Computed values

## Pca2₁ HfO2 with an uncompensated oxygen-vacancy concentration of 3.12% of the O sublattice, (111) orientation, 0% equibiaxial strain, Hf32O62 simulation cell, homogeneous switching through the tetragonal (T) phase
r2SCAN+rVV10 results
volume per cation site (at the transition state): 33.03 Å³
theoretical band gap (at the transition state): 1.64 eV

## Pt diffusion along the Σ3 (111)[1-10] symmetric tilt grain boundary in fcc Cu
GGA-PBEsol results
remark: the same calculation in r2SCAN missed its lab check
migration barrier of the pair of substitutional Pt and a vacancy on Cu sites (along [1-10]): 1.12 eV
migration barrier of the pair of substitutional Pt and a vacancy on Cu sites (along [11-2]): 1.12 eV

## single iridium solute atom on a substitutional site 4.2 Å below the (0001) surface of ruthenium
rev-vdW-DF2 results
remark: this method missed its lab check on pure metals
substitution energy (Ir taken from solid Ir, Ru returned to solid Ru): -0.24 eV

## amorphous Ga-Zn oxide (Ga:Zn = 1:5), O atom (neighbours Ga at 1.83 Å (which has 4 O), Zn at 2.04 Å (4 O), Zn at 2.08 Å (4 O), Zn at 2.23 Å (5 O); 3.88 Å from the defect) at an O vacancy (charge +2; the missing O was bonded to 4 Zn; nearest metals Zn at 1.6 Å, Zn at 1.9 Å, Zn at 2.2 Å, Zn at 2.5 Å and Zn at 3.1 Å), 1 eV broadening, energy scale calibrated to ZnO's measured peak
r2SCAN with half a core hole results
remark: not checked against measurements; a learned potential made the glass; includes a lasting rearrangement of the glass
peak cross-section of the O K-edge absorption (1st of 4 peaks): 1.15 Mb
peak cross-section of the O K-edge absorption (2nd of 4 peaks): 1.03 Mb
peak cross-section of the O K-edge absorption (3rd of 4 peaks): 0.80 Mb
peak cross-section of the O K-edge absorption (4th of 4 peaks): 0.71 Mb